Task: estimate the SevenNet-0 (machine-learned potential) result for Hf2Ti3Ir (space group R-3m).
Answer: formation energy -0.42 eV per atom

Task: estimate the PBEsol+D3(BJ) result for rhombohedral ordered HgSe<sub>0.4</sub>Te<sub>0.6</sub> (space group R3m, rhombohedral) (remark: doubtful: it includes the strain energy of another functional's geometry).
Answer: formation energy -0.06 eV per atom

Q: What does SevenNet-0 (machine-learned potential) give for monoclinic BeZn<sub>2</sub>Te<sub>3</sub> (space group Cc, monoclinic)?
A: The formation energy is -0.44 eV per atom.

Q: What does r²SCAN give for hexagonal AuCoSe<sub>2</sub> (space group P6<sub>3</sub>/mmc, hexagonal)?
A: The formation energy is -0.27 eV per atom.

Q: What does r²SCAN give for monoclinic ordered Ba<sub>1.5</sub>Sr<sub>0.5</sub>Au<sub>2</sub>Sn (space group C2, monoclinic)?
A: The formation energy is -0.80 eV per atom.

Task: estimate the HSE result for monoclinic SnPbGe<sub>7</sub>Si (space group Cm, monoclinic).
Answer: formation energy 0.11 eV per atom

Q: What does GGA-PBEsol give for tetragonal CsInS<sub>2</sub> (space group I4/mcm, tetragonal)?
A: The formation energy is -0.95 eV per atom.

Task: estimate the DFT-LDA result for Sc3Al2AgSe8 (space group R3m) (remark: doubtful: it includes the strain energy of another functional's geometry).
Answer: formation energy -1.19 eV per atom

Task: estimate the GGA-PBEsol result for rhombohedral CsCaN<sub>3</sub>O<sub>6</sub> (space group R3, rhombohedral).
Answer: formation energy -1.13 eV per atom

Q: What does DFT-LDA give for orthorhombic ordered Ga<sub>0.75</sub>Al<sub>0.25</sub>P<sub>0.5</sub>Sb<sub>0.5</sub> (space group Cmm2, orthorhombic)?
A: The formation energy is -0.23 eV per atom.

Q: What does MS1 give for monoclinic Ba<sub>2</sub>SnF<sub>8</sub> (space group C2/m, monoclinic)?
A: The formation energy is -3.31 eV per atom.

Q: What does SevenNet-l3i5 (machine-learned potential) give for tetragonal CrMoNi<sub>8</sub> (space group P4/m, tetragonal)?
A: The formation energy is -0.11 eV per atom.

Q: What does HSE give for cubic SnC<sub>7</sub> (space group P-43m, cubic) (remark: doubtful: it includes the strain energy of another functional's geometry)?
A: The formation energy is 1.39 eV per atom.

Task: estimate the PBEsol+D3(BJ) result for triclinic ordered AlTeBr<sub>0.25</sub>Cl<sub>0.25</sub>I<sub>0.5</sub> (space group P1, triclinic) (remark: doubtful: it includes the strain energy of another functional's geometry).
Answer: formation energy -0.70 eV per atom

Q: What does GGA-PBEsol give for BaPdInZn2 (space group I4mm)?
A: The formation energy is -0.36 eV per atom.

Task: estimate the r²SCAN result for Ga2AlAs2Sb5 (space group R3m).
Answer: formation energy 0.01 eV per atom